Simulation summary

Task: estimate the linear response in LDA result for 1T-TiTe2 (space group P-3m1).
Answer: maximum Stoner factor 0.61